Simulation summary

[DFT-HSE06] Si vacancy with N in place of C beside it near the interface of nitrided SiO2 on the polar faces of 4H-SiC, depth 3.2 Å into 4H-SiC measured from interface 1, the (0001) Si face of 4H-SiC facing nitrided SiO2 (remark: one site in one model; includes a wider rearrangement of the stack; a broken-symmetry spin state; this method missed its lab check): +1/0 CTL referenced to the 4H-SiC VBM = 0.80 eV